crystal & system & method & d(C_ads–Ru_surf), shortest [Å] & d(I_ads–Ru_surf), shortest [Å] & C–H bond distance in the adsorbate [Å] & C–C bond length in the adsorbate [Å] & C–I bond distance in the adsorbate [Å] \\
\hline
CH$_{3}$CHI adsorbed on Ru(0001) precovered with trimethylenemethane at 2.9 per nm² & 1.02 nm² cell, tmm: trimethylenemethane & rev-vdW-DF2 & 2.15 & 2.68 & 1.10 & 1.52 & 2.22 \\